Calculated properties

We ran RPBE//r²SCAN+rVV10 on the etch step (*Si)2(*SiF)Si• + ClF3(g) → (*Si)2(*SiF)SiF + ClF2(g) (the dangling bond taking F from ClF3) on Si(100)-(2×1):F with one F on each dimer atom (periodic surface cell, 1.18 nm² in area) (remark: r2SCAN+rVV10 missed its lab check on barriers; a structure isn't fully relaxed; no saddle was found; other bonds change too; semilocal DFT tends to lower or remove radicals' barriers) and found that its maximum energy climb along the path through desorption, from any state to a later one is 1.48 eV. We ran r²SCAN+rVV10 on the reaction O-Ru(EtCp)* + H2O + H2O → O-Ru(OH)* + EtCpH + H2O (co-reactant's ligand exchange; following O-H* + Ru(EtCp)(dmpd) → O-Ru(EtCp)* + Hdmpd; the grafted Ru is bonded to one O and one OH of the surface; dmpd = 2,4-dimethylpentadienyl) on hydroxylated α-cristobalite SiO2(101) with 4.9 single silanols per nm² (slab model with a 1.63 nm² lateral cell) (remark: this method missed its lab check on barriers; a lower path may exist; a spin crossing wasn't calculated; other bonds change too) and found that its overall barrier height, largest energy difference between any state and a later, higher one, counting desorption is 4.05 eV.